Simulation summary

L10 iron palladium was studied in DFT-LDA, where its atomic volume equals 12.7 A^3/atom.
PbSn<sub>4</sub>Se<sub>5</sub> (lead tin selenide) in I4/mmm was studied in r²SCAN, where its atomic volume equals 27.7 A^3/atom.
Within GGA-PBE, Hg<sub>5</sub>S<sub>2</sub>Se<sub>2</sub>Te in I-4m2 (Imm2-type order, 57% pairs of dissimilar atoms) is found to have an atomic volume of 30.6 A^3/atom.
Within PET-OMAD-S (machine-learned potential), ZrNb3C4 in R-3m (+3% biaxial strain in the (0001) plane) is found to have an atomic volume of 11.8 A^3/atom.